Computed values

formula; case; theory; remark; result
reaction Mo((CH3)3CN)2(N(CH3)2)2* → Mo(CH3C(CH2)(CH3)N)((CH3)3CN)(N(CH3)2)2* + H* on Mo(110) precovered with 14.3 Al per nm²; 1.75 nm² cell; r2SCAN+rVV10//rev-vdW-DF2; the same calculation in rev-vdW-DF2 missed its lab check on clean surfaces' barriers; "activation barrier from the adsorbed reactant 1.19 eV; energy of the transition state relative to the gas-phase reactant -1.36 eV; energy of the transition state less that on the clean surface, both relative to the gas 3.11 eV"
decomposition of surface-bound RhCl3 to surface-bound RhCl2 and Cl on Rh(111) with 9.9 coadsorbed Si atoms per nm²; 1.01 nm² cell; RPBE//rev-vdW-DF2; "a bond is so stretched that an adsorbate may be little more than its pieces; it may split as it lands"; activation barrier from the adsorbed reactant 0.17 eV